Calculated properties

DD-PBE0 on HSE06 geometries run on AlN, complex of O incorporated on the N sublattice and Mg incorporated on the Al sublattice, charge +1, spin 1/2, about Cs symmetry, nucleus: Al with 4 N at 1.87 to 1.91 Å, 1.91 Å from the atom with the most spin, mean of 2 alike (remark: the isotropic part lacks core polarization) finished: isotropic ²⁷Al hyperfine coupling a = -25.5 MHz, axial ²⁷Al hyperfine coupling b (A∥ = a + 2b) = 0.94 MHz
DD-PBE0 on HSE06 geometries run on alpha-Al2O3, complex of La incorporated on the Al sublattice and F incorporated on the O sublattice, charge 0, spin 1/2, about C1 symmetry, nucleus: Al with 5 O at 1.78 to 2.07 Å, 2.79 Å from the atom with the most spin (remark: this charge is never the stable one; the isotropic part lacks core polarization) finished: isotropic ²⁷Al hyperfine coupling a = 58.4 MHz, axial ²⁷Al hyperfine coupling b (A∥ = a + 2b) = 4.93 MHz